bare α-quartz SiO2(0001), closed by siloxane bridges, band of the N-C stretch of CH2 bonded to C and N (mixed with the Si-N stretch of N bonded to two C and two Si; the 2nd highest in wavenumber of 3 such; one mode per cell) at the reacting site after the step Hf(NEtMe)4 → Hf(NEtMe)3* + NEtMe*, 1.4 nm² cell | r²SCAN+rVV10 (remark: such values missed their lab check in r2SCAN+rVV10; the product may have lower forms; less sure, as it couples to atoms that were held) | harmonic wavenumber: 766 cm-1